Relaxed structures from a DFT study of these cases:
- off-center N on Si's site in NiSi2 (Fm-3m)
- interstitial N in NiSi2 (Fm-3m)
- off-center N on Ni's site in NiSi2 (Fm-3m)
- interstitial N next to a vacancy of Si in NiSi2 (Fm-3m)

They can include metastable forms and reference structures, such as a clean host or a free molecule. Learned potentials proposed many of the starting structures, and made any amorphous part.

A periodic cell (NNi64Si127), relaxed in r2SCAN:
192
Lattice="0 10.7726 10.7726 10.7726 0 10.7726 10.7726 10.7726 0" pbc="T T T"
Si 9.594 9.387 1.193
Ni 1.287 1.186 1.287
Si 4.032 4.03 1.359
Si 6.698 6.7 1.354
Ni 8.188 10.742 2.564
Ni 5.399 2.716 2.707
Ni 2.7 5.391 2.7
Ni 8.097 5.413 2.695
Si 12.137 12.127 3.928
Si 1.359 4.03 4.032
Si 4.043 4.053 4.043
Si 6.749 4.062 4.047
Si 4.044 6.748 4.044
Si 6.736 6.748 4.038
Si 9.454 6.781 4.013
Si 6.778 9.44 3.989
Si 9.453 9.433 4.015
Si 9.444 12.11 3.996
Si 4.109 1.382 4.109
Si 12.182 9.434 4.073
Ni 2.707 2.716 5.399
Ni 8.091 2.714 5.395
Ni 5.389 5.402 5.389
Ni 10.785 5.416 5.37
Ni 8.086 8.091 5.379
Ni 10.786 10.774 5.371
Ni 8.072 13.426 5.367
Ni 10.774 16.124 5.365
Ni 5.452 0.013 5.452
Si 4.047 4.062 6.749
Si 6.736 4.059 6.736
Si 9.44 4.069 6.732
Si 1.354 6.7 6.698
Si 4.038 6.748 6.736
Si 9.429 6.746 6.726
Si 12.13 6.733 6.74
Si 6.733 6.757 6.733
Si 6.73 9.425 6.73
Si 9.434 9.434 6.72
Si 12.128 9.43 6.727
Si 14.833 9.43 6.747
Si 6.722 12.101 6.722
Si 9.432 12.107 6.714
Si 12.126 12.124 6.696
Si 14.828 12.136 6.741
Si 9.421 14.779 6.704
Si 12.127 14.82 6.736
Si 6.774 1.37 6.774
Si 3.989 9.44 6.778
Ni 8.049 16.096 8.049
Ni 8.116 0.017 8.116
Ni 5.395 2.714 8.091
Ni 10.786 2.729 8.079
Ni 2.695 5.413 8.097
Ni 8.08 5.403 8.08
Ni 5.379 8.091 8.086
Ni 10.778 8.084 8.077
Ni 8.079 10.772 8.079
Ni 13.47 10.782 8.07
Ni 5.367 13.426 8.072
Ni 10.775 13.464 8.07
Ni 2.564 10.742 8.188
Si 9.421 4.041 9.421
Si 12.133 4.037 9.428
Si 6.732 4.069 9.44
Si 6.726 6.746 9.429
Si 9.43 6.735 9.43
Si 12.117 6.717 9.425
Si 14.815 6.72 9.431
Si 6.72 9.434 9.434
Si 9.424 9.426 9.424
Si 12.124 9.428 9.425
Si 14.801 9.423 9.425
Si 17.48 9.428 9.438
Si 3.996 12.11 9.444
Si 6.714 12.107 9.432
Si 9.423 12.117 9.423
Si 12.122 12.123 9.419
Si 14.817 12.132 9.425
Si 17.518 12.137 9.441
Si 6.704 14.779 9.421
Si 9.424 14.797 9.424
Si 12.118 14.825 9.424
Si 14.812 14.833 9.433
Si 9.39 17.428 9.39
Si 12.109 17.548 9.431
Si 9.465 1.39 9.465
Si 4.013 6.781 9.454
Si 4.015 9.433 9.453
Si 1.193 9.387 9.594
N 10.387 20.326 10.387
Ni 8.079 2.729 10.786
Ni 5.37 5.416 10.785
Ni 10.771 5.375 10.771
Ni 8.077 8.084 10.778
Ni 13.465 8.067 10.772
Ni 5.371 10.774 10.786
Ni 10.773 10.773 10.773
Ni 16.146 10.775 10.764
Ni 8.07 13.464 10.775
Ni 13.466 13.475 10.774
Ni 5.365 16.124 10.774
Ni 10.771 16.171 10.771
Ni 13.441 18.908 10.834
Si 20.485 12.083 12.02
Si 12.119 3.938 12.119
Si 9.428 4.037 12.133
Si 6.74 6.733 12.13
Si 9.425 6.717 12.117
Si 12.118 6.698 12.118
Si 14.814 6.72 12.118
Si 6.727 9.43 12.128
Si 9.425 9.428 12.124
Si 12.12 9.414 12.12
Si 14.815 9.425 12.118
Si 17.527 9.41 12.084
Si 3.928 12.127 12.137
Si 6.696 12.124 12.126
Si 9.419 12.123 12.122
Si 12.117 12.124 12.117
Si 14.824 12.12 12.118
Si 17.546 12.111 12.103
Si 6.736 14.82 12.127
Si 9.424 14.825 12.118
Si 12.123 14.831 12.123
Si 14.821 14.81 12.127
Si 17.51 14.82 12.125
Si 9.431 17.548 12.109
Si 12.132 17.513 12.132
Si 14.804 17.531 12.142
Si 4.073 9.434 12.182
Si 12.259 20.427 12.259
Ni 10.834 18.908 13.441
Ni 10.772 8.067 13.465
Ni 16.158 8.084 13.459
Ni 8.07 10.782 13.47
Ni 13.459 10.777 13.459
Ni 16.176 13.449 13.463
Ni 10.774 13.475 13.466
Ni 21.51 13.536 13.518
Ni 13.482 16.149 13.482
Ni 18.85 16.165 13.478
Ni 16.187 18.837 13.492
Ni 13.647 21.528 13.647
Si 9.431 6.72 14.815
Si 12.118 6.72 14.814
Si 6.747 9.43 14.833
Si 9.425 9.423 14.801
Si 12.118 9.425 14.815
Si 14.807 9.42 14.807
Si 6.741 12.136 14.828
Si 9.425 12.132 14.817
Si 12.118 12.12 14.824
Si 14.813 12.114 14.813
Si 17.547 12.073 14.761
Si 9.433 14.833 14.812
Si 12.127 14.81 14.821
Si 14.818 14.784 14.818
Si 17.512 14.798 14.81
Si 20.182 14.802 14.813
Si 12.142 17.531 14.804
Si 14.826 17.496 14.826
Si 17.51 17.491 14.825
Si 14.899 20.177 14.899
Ni 10.764 10.775 16.146
Ni 13.459 8.084 16.158
Ni 16.151 10.759 16.151
Ni 13.463 13.449 16.176
Ni 16.163 16.137 16.163
Ni 13.492 18.837 16.187
Ni 18.854 18.845 16.163
Si 9.438 9.428 17.48
Si 12.084 9.41 17.527
Si 9.441 12.137 17.518
Si 12.103 12.111 17.546
Si 14.761 12.073 17.547
Si 12.125 14.82 17.51
Si 14.81 14.798 17.512
Si 17.486 14.754 17.486
Si 20.176 17.432 17.458
Si 14.825 17.491 17.51
Si 17.503 17.492 17.503
Si 17.538 20.199 17.538
Ni 21.521 18.75 18.743
Ni 13.478 16.165 18.85
Ni 16.163 18.845 18.854
Si 19.985 19.92 19.985
Si 14.813 14.802 20.182
Si 17.458 17.432 20.176
Si 12.02 12.083 20.485
Ni 13.518 13.536 21.51
Ni 18.743 18.75 21.521

A periodic cell (NNi64Si127), relaxed in r2SCAN:
192
Lattice="0 10.7726 10.7726 10.7726 0 10.7726 10.7726 10.7726 0" pbc="T T T"
Si 4.029 4.039 1.332
Si 6.745 6.757 1.347
N 10.328 10.708 1.37
Si 9.256 9.339 1.591
Ni 5.38 2.703 2.683
Ni 2.693 5.382 2.691
Ni 8.08 5.395 2.686
Ni 5.379 8.077 2.7
Ni 7.929 10.781 2.856
Si 12.109 12.137 3.941
Si 4.012 1.351 4.004
Si 4.031 4.03 4.027
Si 6.728 4.04 4.023
Si 4.039 6.716 4.032
Si 6.729 6.726 4.041
Si 9.426 6.734 4.041
Si 12.116 9.44 4.028
Si 1.358 4.049 4.054
Si 6.669 9.399 4.12
Si 9.397 9.417 4.093
Si 9.401 12.151 4.094
Ni 2.705 2.694 5.39
Ni 0.004 5.395 5.4
Ni 5.385 5.376 5.385
Ni 2.704 8.064 5.377
Ni 8.068 8.051 5.414
Ni 13.467 8.08 5.39
Ni 5.356 10.774 5.43
Ni 10.758 10.772 5.385
Si 6.716 1.347 6.695
Si 4.054 4.022 6.734
Si 6.736 4.031 6.731
Si 9.427 4.059 6.698
Si 1.368 6.708 6.717
Si 4.044 6.723 6.733
Si 6.736 6.702 6.749
Si 9.426 6.715 6.743
Si 12.118 6.744 6.722
Si 4.049 9.401 6.732
Si 6.723 9.419 6.747
Si 9.418 9.426 6.741
Si 12.113 9.43 6.72
Si 14.811 9.434 6.716
Si 9.417 12.123 6.737
Si 12.116 12.121 6.691
Si 14.818 12.12 6.722
Si 9.422 14.834 6.746
Si 12.125 14.808 6.725
Si 6.715 12.126 6.755
Ni 0.021 8.024 8.016
Ni 2.75 10.767 8.025
Ni 5.409 2.682 8.087
Ni 2.708 5.369 8.074
Ni 8.087 5.355 8.097
Ni 13.468 5.411 8.065
Ni 5.394 8.062 8.082
Ni 10.767 8.078 8.076
Ni 16.166 8.094 8.076
Ni 8.07 10.774 8.081
Ni 13.464 10.777 8.066
Ni 10.77 13.467 8.069
Si 9.468 1.346 9.338
Si 1.453 9.335 9.35
Si 9.449 4.003 9.437
Si 12.125 4.046 9.419
Si 4.086 6.68 9.423
Si 6.74 6.712 9.429
Si 9.427 6.723 9.428
Si 12.114 6.729 9.425
Si 14.817 6.743 9.42
Si 4.039 9.422 9.428
Si 6.724 9.425 9.432
Si 9.42 9.424 9.427
Si 12.117 9.427 9.421
Si 14.813 9.432 9.424
Si 17.518 9.445 9.417
Si 4.025 12.123 9.429
Si 6.717 12.121 9.431
Si 9.42 12.124 9.426
Si 12.118 12.121 9.417
Si 14.818 12.118 9.421
Si 17.538 12.104 9.432
Si 6.726 14.831 9.431
Si 9.423 14.82 9.424
Si 12.12 14.813 9.421
Si 14.83 14.801 9.424
Si 9.436 17.537 9.425
Si 12.135 17.5 9.42
Si 6.783 3.982 9.451
Ni 2.769 8.003 10.734
Ni 10.768 5.383 10.767
Ni 16.178 5.425 10.776
Ni 8.073 8.076 10.769
Ni 13.461 8.075 10.771
Ni 18.873 8.132 10.795
Ni 5.372 10.772 10.767
Ni 10.768 10.773 10.772
Ni 16.159 10.777 10.774
Ni 18.933 13.381 10.812
Ni 8.066 13.47 10.769
Ni 13.466 13.47 10.77
Ni 16.208 16.105 10.776
Ni 10.769 16.167 10.762
Si 12.111 3.928 12.126
Si 9.458 4.047 12.136
Si 6.731 6.729 12.119
Si 9.424 6.728 12.116
Si 12.119 6.693 12.117
Si 14.807 6.732 12.125
Si 3.987 9.426 12.109
Si 6.708 9.426 12.111
Si 9.418 9.421 12.118
Si 12.117 9.42 12.12
Si 14.805 9.424 12.121
Si 17.48 9.455 12.148
Si 3.928 12.125 12.104
Si 6.69 12.121 12.112
Si 9.414 12.125 12.115
Si 12.119 12.122 12.119
Si 14.816 12.126 12.123
Si 17.521 12.099 12.149
Si 6.724 14.822 12.117
Si 9.422 14.815 12.113
Si 12.122 14.837 12.113
Si 14.818 14.811 12.123
Si 17.553 14.773 12.122
Si 9.444 17.504 12.11
Si 14.838 17.488 12.109
Si 12.133 17.561 12.103
Si 11.94 20.536 12.165
Si 20.211 12.192 12.362
Ni 8.067 5.401 13.468
Ni 5.39 8.074 13.46
Ni 10.773 8.07 13.466
Ni 8.068 10.775 13.457
Ni 13.468 10.774 13.473
Ni 10.773 13.474 13.463
Ni 16.161 13.473 13.473
Ni 13.47 16.165 13.462
Ni 10.779 18.833 13.472
Ni 13.494 21.514 13.499
Ni 21.481 13.584 13.591
Si 9.428 6.727 14.815
Si 12.121 6.72 14.81
Si 6.721 9.427 14.801
Si 9.425 9.431 14.81
Si 12.119 9.421 14.817
Si 14.812 9.428 14.825
Si 6.717 12.126 14.796
Si 9.424 12.119 14.809
Si 12.119 12.126 14.819
Si 14.814 12.121 14.823
Si 9.426 14.824 14.805
Si 12.123 14.824 14.806
Si 14.812 14.826 14.806
Si 17.502 14.825 14.818
Si 12.128 17.522 14.798
Si 14.808 17.518 14.804
Si 17.498 17.513 14.806
Si 14.802 20.19 14.793
Si 17.447 12.154 14.893
Si 20.159 14.859 14.868
Ni 5.367 10.778 16.128
Ni 8.076 13.472 16.143
Ni 10.776 16.181 16.137
Ni 8.077 8.079 16.151
Ni 10.777 10.774 16.171
Ni 13.473 13.477 16.156
Ni 18.82 13.496 16.208
Ni 16.154 16.171 16.159
Si 9.428 9.414 17.501
Si 12.139 9.418 17.5
Si 9.426 12.136 17.497
Si 12.137 12.126 17.519
Si 14.819 12.141 17.509
Si 14.811 14.824 17.508
Si 17.493 14.844 17.532
Si 12.13 14.85 17.476
Si 14.815 17.524 17.504
Si 17.503 17.517 17.503
Si 20.194 17.499 17.489
Si 17.483 20.206 17.469
Ni 8.037 10.776 18.78
Ni 10.786 13.531 18.775
Ni 16.158 13.484 18.858
Ni 18.848 16.188 18.868
Si 20.191 20.17 20.095
Si 12.187 12.189 20.151
Si 14.835 14.859 20.186
Si 17.52 17.546 20.214
Ni 10.901 10.713 21.101
Ni 13.524 13.543 21.473
